Calculated properties

| crystal | symmetry | case | method | remark | result |
|---|---|---|---|---|---|
| KCuC2 | P4/mmm | - | r²SCAN0 | - | theoretical bandgap 3.74 eV |
| NiAu2 | C2/m | under an applied pressure of 4 GPa | r2SCAN meta-GGA | - | density of states within about 0.2 eV of the Fermi energy 0.565 states/eV per atom; spin polarization near the Fermi level -48.62 %; maximum site-projected spin moment 0.637 Bohr magnetons |
| Pb3Hg2SSe4 | R3m | - | r2SCAN meta-GGA | - | density 8.587 g/cc; average nearest-neighbor distance ⟨d_NN⟩ 2.929 Å; unit-cell edge length a 4.239 Å; unit-cell parameter c 51.09 Å; avg. NN distance at the Hg site (6 neighbors) 2.895 Å |
| KYSiSe2S2 | P2_1 | - | HSE06 hybrid DFT | doubtful | effective mass of electrons 1.38 m_e |